1. La<sub>2</sub>PTe (R-3m), substitutional sulfur on the tellurium site (S<sub>Te</sub>), 1-in-7 replacement: HSE12 D(E) averaged from about 0.4 eV below to about 0.4 eV above E<sub>F</sub> 0.319 states/eV per atom
2. VW<sub>4</sub>Si<sub>10</sub> (Fmmm), (001) surface plane, 11.3-Å-thick slab: HSE work function 4.23 eV
3. Mg2Pd4Sn3 (C2/m), (110) surface, 7.8 Å film: r²SCAN average nearest-neighbour interatomic distance 2.668 Å, extent of the slab's atomic coordinates along the surface normal 6.607 Å, minimum nearest-neighbour distance 2.551 Å
4. Y<sub>3</sub>RhSi<sub>3</sub> (P-1), substitutional platinum on the rhodium site (Pt<sub>Rh</sub>), 1-in-4 replacement: GGA-PBEsol D(E) averaged from about 0.4 eV below to about 0.4 eV above E<sub>F</sub> 0.593 states/eV per atom
5. Ca<sub>3</sub>Ag<sub>2</sub>F<sub>8</sub> (P2/m), (001) surface plane, 9.6-Å-thick slab: r²SCAN calculated minimum direct energy gap 3.093 eV
6. Sn<sub>8</sub>GeSi<sub>7</sub> (P-4), neutral tin vacancy (V<sub>Sn</sub>) (site 1 of 4), 32-atom supercell, elemental reference states: r²SCAN energy of formation 3.36 eV
7. ZrPt<sub>2</sub>S<sub>6</sub> (C2/m), freestanding sheet, 2-layer-thick film: HSE06+D3 (remark: doubtful: the cells may differ in a second way, such as a distortion that only some of them made, so their differences needn't come from the stated change) electron affinity χ 4.63 eV
8. Ag<sub>2</sub>AlBSe<sub>4</sub> (I-4): GGA-PBEsol mean atomic volume 21.3 Å³/atom